Calculated properties

Task: estimate the r²SCAN result for the (211) surface of NbV2Si in P42/mmc.
Answer: specific surface energy 2.29 J m-2

Task: estimate the r²SCAN result for HfTa<sub>2</sub>CoB<sub>3</sub> in Cmcm.
Answer: mass density 13.07 g/cm3, decomposition energy ΔE<sub>d</sub> (compound minus competing phases) 110 meV atom⁻¹, cohesive energy per atom 7.20 eV per atom and electronic density of states at the Fermi level N(E<sub>F</sub>) 0.42 per eV per atom

Q: What does r²SCAN give for wurtzite-derived Zn<sub>2</sub>PN<sub>3</sub>?
A: The shear modulus is 105 GPa and the tensile modulus is 266 GPa.

Task: estimate the HSE result for AlMoO<sub>4</sub>F in C2/c.
Answer: net spin moment 0.00 Bohr magnetons per atom

Q: What does the RPA on formation and cohesion (on r²SCAN's orbitals) give for TiNi<sub>6</sub>Si in Fm-3m?
A: The E<sub>coh</sub> (RPA) is 4.66 eV per atom.

Task: estimate the r²SCAN result for the (105) face of Mn<sub>2</sub>Ir<sub>2</sub>Al in I4/mmm.
Answer: E<sub>vac</sub> − E<sub>F</sub> 4.64 eV

Task: estimate the r²SCAN+rVV10 result for NbTeF<sub>2</sub> in P4/mmm.
Answer: E<sub>form</sub> -2.09 eV per atom

Q: What does r²SCAN give for the (0001) surface of ZrTiMn3Si in P63mc?
A: The specific surface energy is 2.30 J m-2.

Q: What does r²SCAN give for LiBC7 in Pnma?
A: The net spin moment is 0.00 Bohr magnetons per atom.

Q: What does r²SCAN+U give for Zn2CoMnO4 in Pm?
A: The tensile modulus is 97 GPa.

Task: estimate the GGA-PBEsol result for the (10-12) face of Tl<sub>2</sub>SnS<sub>2</sub> in P-3m1.
Answer: specific surface energy 0.19 J m-2

Q: What does r²SCAN give for ErMo<sub>3</sub> in P4/nmm?
A: The volume per atom is 18.7 Å3/atom.

Q: What does r²SCAN give for the (001) face of Fe<sub>5</sub>Co<sub>3</sub>Ni<sub>2</sub> in P4/mmm?
A: The specific surface energy is 2.39 J m-2.

Task: estimate the r²SCAN result for Na<sub>3</sub>TbHfO<sub>5</sub> in C2/c (remark: 4f moments left out).
Answer: net spin moment 0.00 Bohr magnetons per atom

Task: estimate the r²SCAN result for Be3In2O4 in I-42m.
Answer: E<sub>form</sub> -2.10 eV per atom

Task: estimate the r²SCAN result for ScCoAsTe in P3m1.
Answer: maximum on-site magnetic moment 1.95 Bohr magnetons, magnetization 0.00 T, Fermi-level spin polarization magnitude 0.00 % and E(lowest non-FM order) − E(FM) -40 meV per magnetic atom